Computed values

Formula, Case, Theory, Remark, Result
"AlH3(N(CH3)3) on Al3Ta(110), Al termination", -, optB88-vdW//rev-vdW-DF2, the same calculation in rev-vdW-DF2 missed its lab check, "adsorption energy E_ads (negative = bound) -1.53 eV; formation energy taking Al(s), CH4(g), NH3(g) and H2(g) as the reference states 0.86 eV"
SiH2I2 adsorbed on Mo(111), -, r²SCAN+rVV10//rev-vdW-DF2, "the same calculation in rev-vdW-DF2 missed its lab check; some starts fell apart, so it may be short-lived", "adsorption energy E_ads (negative = bound) -1.37 eV; formation energy relative to HI(g), SiH4(g) and H2(g) -2.78 eV"
Al(CH3)2F adsorbate on the Al/Co-terminated CoAl(110) facet, -, rev-vdW-DF2, "this method missed its lab check; some starts fell apart, so it may be short-lived", "adsorption energy E_ads (negative = bound) -1.25 eV; formation energy taking Al(s), CH4(g), HF(g) and H2(g) as the reference states -1.35 eV"
S atom adsorbed on the amorphous SiO2 surface at 4.1 OH/nm², 0.69 adsorbates per nm², r²SCAN+rVV10, "this method missed its lab check; one small patch, and a learned potential made the glass; the surface is metastable, as it has a lower form; a bond of the surface opens", adsorption energy (negative if bound) -1.59 eV
HfCp(NMe2)3 adsorbed on a free monolayer of h-BN, 0.74 intact molecules per nm², rev-vdW-DF2//r²SCAN+rVV10, not checked against measurements, adsorption energy (negative if bound) -0.61 eV
(3-dimethylaminopropyl)dimethylindium adsorbed on bare wurtzite ZnO(10-10), 0.75 intact molecules per nm², rev-vdW-DF2//r²SCAN+rVV10, "not checked against measurements; partly dissociated, with a bond stretched by over 18%", adsorption energy (negative if bound) -1.92 eV
N2 adsorbed on Ni-terminated δ-Ni2Si(100) (axes b < a < c), -, RPBE//rev-vdW-DF2, the same calculation in rev-vdW-DF2 missed its lab check, adsorption energy E_ads (negative = bound) -0.56 eV; formation energy relative to NH3(g) and H2(g) 1.05 eV
pyridine adsorbed on bare AlN(10-10), 1.08 intact molecules per nm², ωB97M-V//r²SCAN+rVV10, not checked against measurements, adsorption energy (negative if bound) -1.97 eV
"SiMe3(NHSiMe3) adsorbed on hydroxylated rutile SnO2(110), with 4.7 terminal OH and 4.7 bridging OH per nm²", "coverage 0.78 per nm², intact", rev-vdW-DF2//r²SCAN+rVV10, not checked against measurements; depends on the slab's thickness, adsorption energy (negative if bound) -0.71 eV
"[Al(NMe2)3]2 adsorbed on hydroxylated α-Al2O3(0001), with 15.3 bridging OH per nm²", "coverage 0.73 per nm², intact", ωB97M-V//r²SCAN+rVV10, not checked against measurements, adsorption energy (negative if bound) -1.13 eV
adsorbed O atom on the bare (110) surface of tantalum, 0.81 adsorbates per nm², vdW-DF2, the same calculation in r2SCAN+rVV10 missed its lab check, adsorption energy (negative if bound) -7.75 eV; adsorption energy with respect to 1/2 O2(g) -5.05 eV
HNEtMe adsorbed on bare Cu(111), 1.14 intact molecules per nm², rev-vdW-DF2, the same calculation in r2SCAN+rVV10 missed its lab check, adsorption energy (negative if bound) -0.88 eV
"SiBr4 adsorbed on Si(100)-(2×1), with one Cl on each dimer atom", "coverage 0.85 per nm², intact", rev-vdW-DF2//r²SCAN+rVV10, not checked against measurements, adsorption energy (negative if bound) -0.30 eV
CH3CH2CH3 adsorbed on Rh(111), -, RPBE//rev-vdW-DF2, the same calculation in rev-vdW-DF2 missed its lab check, adsorption energy E_ads (negative = bound) 0.29 eV; formation energy relative to CH4(g) and H2(g) 1.90 eV
H2O adsorbate on the silicon-terminated (112) face of tetragonal-phase WSi2, -, rev-vdW-DF2, this method missed its lab check, adsorption energy E_ads (negative = bound) -0.45 eV
"octafluorocyclobutane adsorbed on bare Ge(100), with buckled dimers (p(2×2))", "coverage 0.78 per nm², intact", rev-vdW-DF2//r²SCAN+rVV10, the same calculation in r2SCAN+rVV10 missed its lab check, adsorption energy (negative if bound) -0.31 eV
EtOH adsorbed on β-Si3N4(0001) with 6.0 NH2 and 6.0 NH per nm², "coverage 0.67 per nm², intact", rev-vdW-DF2//r²SCAN+rVV10, not checked against measurements, adsorption energy (negative if bound) -0.52 eV
"N2O on H-covered Ru(0001) (θ_H = 1 ML, fcc hollows)", 0.99 intact molecules per nm², r²SCAN+rVV10, not checked against measurements, adsorption energy (negative if bound) -0.21 eV
"CHF3 at the H-terminated 4H-SiC(0001) surface, one H atom per topmost Si", 1.02 intact molecules per nm², r²SCAN+rVV10 in VASP, not checked against measurements, adsorption energy (negative if bound) -0.15 eV
adsorbed PH3 on the Si0.5Ge0.5(100)-2×1 surface with singly H-terminated dimers (one H per dimer atom), 0.82 intact molecules per nm², RPA+rSE@PBEsol//r²SCAN+rVV10, not checked against measurements; one random arrangement of the alloy, adsorption energy (negative if bound) -0.25 eV
Al(acetylacetonate)Cl2/Al3Sc(111) (Al/Sc-terminated), acac: acetylacetonate, RPBE//rev-vdW-DF2, the same calculation in rev-vdW-DF2 missed its lab check, "adsorption energy E_ads (negative = bound) 0.10 eV; formation energy referenced to solid Al and gas-phase CH4, H2O, HCl and H2 2.34 eV"
adsorbed RuO4 on a fluorinated monoclinic HfO2 (-111) surface carrying 18.3 F atoms per nm², 0.76 intact molecules per nm², RPBE-D3//r²SCAN+rVV10, "not checked against measurements; the surface is metastable, as it has a lower form; a bond of the surface opens", adsorption energy (negative if bound) -0.37 eV
Ir(MeCp)(chd) adsorbed on Ir(111) precovered with 3.7 NH per nm², "1.61 nm² cell, chd: 1,3-cyclohexadiene", RPBE//rev-vdW-DF2, the same calculation in rev-vdW-DF2 missed its lab check on clean surfaces; the search may have missed a lower arrangement of the layer, adsorption energy E_ads (negative = bound) 0.36 eV
"aniline adsorbed on fluorinated β-Ga2O3(010), with 2.9 terminal F and 8.7 bridging F per nm²", 0.73 intact molecules per nm², HSE06-D3//r²SCAN+rVV10, "not checked against measurements; the surface is metastable, as it has a lower form; a bond of the surface opens", adsorption energy (negative if bound) -2.24 eV